Computed values

cubic CdF$_2$(110)/chalcopyrite CaGeN$_2$(001), lattice match 2 / r²SCAN+rVV10 / work of separation per unit area 1.55 J m-2 / shortest interatomic distance across the interface 1.89 angstrom / interface dipole barrier -0.555 eV
monoclinic MoO$_2$(10-1)/SnSe(100) [Pnma], lattice match 2 / r²SCAN+rVV10 (remark: this method failed a lab check: work of separation) / work of separation per unit area 0.322 J m-2
Os(0001) deposited on ε-TaN-type TaN(11−20) / r²SCAN+rVV10 / interface separation energy 3.10 J m-2 / interfacial work of adhesion (bounded above by 2γ of the metal) 3.10 J m-2 / Young's contact angle 98.6 ° / interlayer distance at the interface 1.88 angstrom
Im-3m Fe(110) on Fm-3m CaO(100) / r²SCAN+rVV10 (remark: this method failed a lab check: work of separation) / work of separation per unit area 1.28 J m-2
trigonal La$_2$O$_2$S(0001)/monoclinic MnPS$_3$(001) / r²SCAN+rVV10 / work of separation per unit area 0.301 J m-2 / shortest interatomic distance across the interface 3.04 angstrom / interface dipole barrier 0.0140 eV
Pm-3m BaZrO3(110) on P63/m Ba4Ta2O9(0001), fit 2 / r²SCAN+rVV10 / work of separation per unit area 0.659 J m-2 / shortest interatomic distance across the interface 2.47 angstrom / interface dipole barrier 2.08 eV
orthorhombic Sr$_2$Sn(001)/cubic GaP(100) / r²SCAN+rVV10 / work of separation per unit area 1.24 J m-2 / shortest interatomic distance across the interface 2.57 angstrom / interface dipole barrier -1.62 eV
cubic LaPt$_2$(100)/cubic CdS(100) / r²SCAN+rVV10 (remark: this method failed a lab check: work of separation) / work of separation per unit area 1.92 J m-2
cubic AlP(111)A/hexagonal Si$_3$N$_4$(0001) / r²SCAN+rVV10 / work of separation per unit area 2.93 J m-2 / shortest interatomic distance across the interface 1.83 angstrom / interface dipole barrier -1.44 eV
tetragonal InGaSb$_2$(100) [zincblende (110)]/tetragonal MgF$_2$(110) / r²SCAN+rVV10 / work of separation per unit area 0.606 J m-2 / shortest interatomic distance across the interface 2.37 angstrom / interface dipole barrier -0.302 eV
tetragonal TiAl$_3$(112)/orthorhombic Ni$_2$Si(001) / r²SCAN+rVV10 / work of separation per unit area 3.48 J m-2 / shortest interatomic distance across the interface 2.35 angstrom / contact potential -0.326 eV
tetragonal CrO$_2$(100)/orthorhombic Y$_3$Ge$_5$(001) / r²SCAN+rVV10 / work of separation per unit area 2.67 J m-2 / shortest interatomic distance across the interface 1.82 angstrom / contact potential 2.07 eV